PBE run on AlN3Sc2 (P-3m1, no. 164) finished: mass per unit volume = 4.181 g/cm³, mean nearest-neighbour (NN) spacing = 2.181 Å, unit cell dimension a = 3.100 Å, unit-cell edge length c = 15.17 Å, average of the 6 shortest interatomic distances from the Al site = 2.126 Å
PBE run on AlBSb2 (P3m1, no. 156) finished: mass per unit volume = 4.844 g/cm³, mean nearest-neighbour (NN) spacing = 2.412 Å, unit cell dimension a = 4.031 Å, unit-cell edge length c = 6.855 Å, average distance from the Sb site to its first coordination shell = 2.463 Å